Calculated properties

Within MACE-MPA-0 (machine-learned potential), AlSiTa6 (Pm-3) is found to have an enthalpy of formation of -0.27 eV per atom.

Li2S3SeTa2 (P3m1) was studied in RPA@r2SCAN, where its enthalpy of formation equals -1.43 eV per atom.

Within PBEsol, As2B5Ga2Sb5 (R3m) is found to have an enthalpy of formation of 0.35 eV per atom.

Au5Ni (Cmmm) was studied in AM05, where its enthalpy of formation equals 0.07 eV per atom.

Ir4CuAl3 (P4/mmm) was studied in MACE-MPA-0 (machine-learned potential), where its enthalpy of formation equals -0.68 eV per atom.

S3SeZr2 (Pm) was studied in rev-vdW-DF2, where its enthalpy of formation equals -1.66 eV per atom.

Within MACE-MPA-0 (machine-learned potential), H6Rb2Sn (P-3m1) is found to have an enthalpy of formation of -0.04 eV per atom.

MgPb3Se2Te2 (R3m) was studied in rSCAN (remark: doubtful: it includes the strain energy of another functional's geometry), where its enthalpy of formation equals -0.70 eV per atom.